First-principles data

Na3LiSb2Nb2O12 in R3; PBEsol (remark: doubtful: it includes the strain energy of another functional's geometry); heat of formation -2.08 eV per atom
Cu3Au-type Pt3Ti; PBEsol; heat of formation -0.89 eV per atom
Ge3Si3N8 in R-3m; PBEsol; heat of formation -0.69 eV per atom
PbZn6La2Si3 in P-6m2; PET-OMat-S (machine-learned potential); heat of formation -0.11 eV per atom
TiO2-B; PBEsol; heat of formation -3.11 eV per atom; vs observed: TiO2 (phase not stated): formation enthalpy -218 kcal/mol (291 K, crystalline)
Ag2LuB6 in Cmmm; revPBE (remark: doubtful: it includes the strain energy of another functional's geometry); heat of formation 0.11 eV per atom
BiTeCl in P6_3mc, two-dimensional crystal, 1 monolayer; LDA (remark: doubtful: it includes the strain energy of another functional's geometry); heat of formation -0.58 eV per atom
VGaSr2O6 in Fm-3m; PBEsol; heat of formation -2.66 eV per atom